DFT results

DFT (PBEsol) run on Re5Si (space group Cmmm) finished: theoretical density = 18.59 g cm⁻³, average nearest-neighbor distance ⟨dNN⟩ = 2.673 Å, lattice parameter a = 3.907 Å, b lattice parameter = 11.18 Å, cell length c = 3.921 Å, ⟨dNN⟩ (Si site, 12-fold coordination) = 2.732 Å
DFT (PBEsol) run on Ba5YN6 (space group C2/m) finished: theoretical density = 5.912 g cm⁻³, average nearest-neighbor distance ⟨dNN⟩ = 2.541 Å, N-site bond distance averaged over the first neighbor shell = 2.439 Å
r2SCAN+D3(BJ) run on SnPt3Te8 (space group P-3m1) finished: theoretical density = 9.134 g cm⁻³, average nearest-neighbor distance ⟨dNN⟩ = 2.770 Å, lattice parameter a = 4.068 Å, cell length c = 21.88 Å, ⟨dNN⟩ (Te site, 3-fold coordination) = 2.772 Å
r2SCAN+D3(BJ) run on NbSe2 (space group C2/m) (remark: doubtful: the cell's symmetry or starting geometry may have kept it from a lower structure) finished: theoretical density = 6.373 g cm⁻³, average nearest-neighbor distance ⟨dNN⟩ = 2.597 Å, lattice parameter a = 6.025 Å, b lattice parameter = 3.480 Å, cell length c = 6.235 Å, ∠(a, c) of the conventional cell = 90.03 degrees [experimental value: NbSe2 (hexagonal, P63/mmc): density 6.3 g/cm³ (298 K)]